Computed values

[ωB97X-D3(BJ)] the product complex of the gas-phase reaction Hf(CH3O)(MeCp)2(CH3) + Si(NH2)4 → Hf(CH3O)(MeCp)(CH3)(NH2) + Si(NH2)3(cyclo[C(CH3)CHCHCHCH]), singlet; second reactant: a molecular model of an amino group; surface modeled: silicon nitride: Hf–C distance (bond broken in the reaction) = 4.33 Å, bond order (Mayer) of the Hf–C bond broken on going from reactants to products = 0.00, Si–N distance (bond broken in the reaction) = 1.96 Å, bond order (Mayer) of the Si–N bond broken on going from reactants to products = 0.79, distance between the Hf and N atoms that become bonded in the reaction = 2.31 Å, Hf-N MBO (bond formed on reaction) = 0.55